DFT results

Formula & Space group & Case & Theory & Remark & Work function [eV] & experiment \\
\hline
WIrO$_4$ (tungsten iridium oxide) & P2$_1$/c, monoclinic & (001) surface, film thickness 5.2 Å & DFT-r2SCAN & - & 6.0 & - \\
Sn$_2$Ge$_2$Se$_7$O & - & 2D sheet & DFT-PBE & doubtful & 5.8 & - \\
Li-Sn compound Li$_5$Sn$_2$ & R-3m, rhombohedral & (0001) surface, film thickness 6.6 Å & PBE+SOC & - & 2.8 & - \\
ZrTiSi$_2$ (zirconium titanium silicide) & Pmn2$_1$, orthorhombic & (100) surface, film thickness 7.5 Å & DFT (LDA) & - & 3.7 & - \\
Sn$_3$PtTe$_8$ (tin platinum telluride) & P-3m1, trigonal & (10-10) surface, film thickness 7.4 Å & DFT-r2SCAN & - & 5.0 & - \\
CaMnZn2 & P4/nmm & (100) surface, 8.1 Å film & DFT-PBEsol & - & 3.0 & - \\
LiMg2Ag & Fm-3m & (110) surface, 11.8 Å film & r2SCAN+rVV10 & - & 4.0 & - \\
Ge2SiC & R3m & (11-20) surface, 7.1 Å film & DFT-PBE & - & 4.5 & - \\
SnSb & - & (100) film, about 9 Å thick, with Al for the outermost Sn & DFT-PBE & - & 4.4 & - \\
CuO & P42/mmc & (101) surface, 12.6 Å film & DFT (LDA) & - & 5.8 & CuO (C2/c): work function = 5.34 eV (photoelectric threshold of semiconductor, surface possibly not fully clean) \\
As$_2$SSe$_2$ & - & point defect $\mathrm{P_{S}}$ (1-fold site) in a sheet, dopant: P, 25% & AM05 & doubtful & 5.0 & - \\
WVSe$_3$S & - & 2D sheet & DFT-PBEsol & doubtful & 5.4 & - \\
(101)-oriented L10 NiFe surface & P4/mmm, tetragonal & film thickness 10.1 Å & PW91 & - & 4.8 & - \\
AsSbSTe2 & - & neutral Sb-on-Te antisite (3-fold site) in a sheet, under +1.6% of biaxial strain in its plane, 35-atom cell & DFT-PBE & doubtful & 5.7 & - \\
MnCo2Ge & Fm-3m & (110) surface, 8.0 Å film & DFT-PBEsol & - & 4.8 & - \\
TiMoSi$_2$ (titanium molybdenum silicide) & P2$_1$/m, monoclinic & (010) surface, film thickness 6.0 Å & DFT-PBEsol & - & 4.4 & - \\
Au-Ga compound AuGa & Pnma, orthorhombic & (001) surface, film thickness 12.7 Å & rVV10 & - & 4.5 & - \\
Nb-Pt compound NbPt$_2$ & Immm, orthorhombic & (001) surface, film thickness 16.9 Å & DFT-PBEsol & - & 5.3 & - \\
sederholmite (nickel selenide) & - & (10-10) surface, film thickness 6.3 Å & DFT-PBEsol & - & 5.0 & - \\
Ti2Ni2GeSi & Pmn21 & (100) surface, 3.7 Å film & DFT-PBEsol & - & 4.5 & - \\
Ca-Au-Pb compound Ca$_2$Au$_2$Pb & P4/mbm, tetragonal & (100) surface, film thickness 4.0 Å & DFT (LDA) & - & 3.6 & - \\
TiTaC$_2$ (titanium tantalum carbide) & R-3m, rhombohedral & (10-10) surface, film thickness 5.4 Å & DFT-PBE & - & 4.2 & - \\
L10 AuCu & P4/mmm & (110) surface, 12.0 Å film & DFT-r2SCAN & - & 4.9 & - \\
Hf-Ga compound HfGa & P-6m2, hexagonal & (11-20) surface, film thickness 10.9 Å & RPBE & - & 3.1 & - \\
(010)-oriented PtPdGeSi surface & Pmc2$_1$, orthorhombic & film thickness 18.3 Å & DFT-r2SCAN & - & 4.2 & - \\
aurostibite (gold diantimonide) & - & (001) surface, film thickness 10.0 Å & DFT-PBE & - & 4.2 & - \\
TaWN$_2$ (tantalum tungsten nitride) & Cm, monoclinic & (010) surface, film thickness 4.5 Å & DFT-r2SCAN & - & 3.6 & - \\
FeB-type TiSi & Pnma & (100) surface, 13.1 Å film & DFT-PBEsol & - & 3.0 & - \\
ZnBi$_2$O$_6$ (zinc bismuth oxide) & P4$_2$/mnm, tetragonal & (001) surface, film thickness 14.9 Å & WC & - & 6.6 & - \\
(001)-oriented orthorhombic TiNiSi surface & Pnma, orthorhombic & film thickness 7.0 Å & DFT (LDA) & - & 3.9 & - \\
Au3CuSn4 & C2/m & (100) surface, 5.4 Å film & PBE+D3 & - & 4.5 & - \\
(001)-oriented B1 zirconium nitride surface & - & film thickness 18.2 Å & r2SCAN+SOC & - & 2.1 & ZrN (Fm-3m): work function = 3.9 eV \\